Q: What does GGA-PBEsol give for tetragonal ordered Sr0.5Ca1.5Zn (space group P4mm)?
A: The elastic constant C33 is 35.45 GPa, the elastic constant C44 is 16.21 GPa, the directionally averaged bare plasma frequency is 3.819 eV, the unscreened plasma energy in the basal plane is 3.923 eV, the Drude plasma frequency for light polarized along c is 3.602 eV and the directionally averaged resistivity–mean free path product is 17.80 10⁻¹⁶ Ω m².

Q: What does GGA-PBEsol give for rhombohedral Mg2S5Sn3 (space group R-3m)?
A: The elastic constant C33 is 107.2 GPa, the elastic constant C44 is 47.61 GPa, the Poisson's ratio (Voigt–Reuss–Hill average) is 0.286, the longitudinal wave velocity of the polycrystalline aggregate is 4.948 km/s, the transverse sound velocity v_t of the polycrystalline aggregate is 2.707 km/s and the Debye temperature Θ_D from the average sound velocity is 324.2 K.

Task: estimate the r²SCAN result for FeCuS (space group P4/nmm).
Answer: elastic constant C33 63.94 GPa, elastic constant C44 5.40 GPa and Poisson's ratio (Voigt–Reuss–Hill average) 0.303

Task: estimate the GGA-PBEsol result for tetragonal PRu2SiSr (space group I4mm).
Answer: elastic constant C33 94.38 GPa, elastic constant C44 75.79 GPa, directionally averaged bare plasma frequency 4.067 eV, unscreened plasma energy in the basal plane 3.687 eV, Drude plasma frequency for light polarized along c 4.737 eV and directionally averaged resistivity–mean free path product 15.62 10⁻¹⁶ Ω m²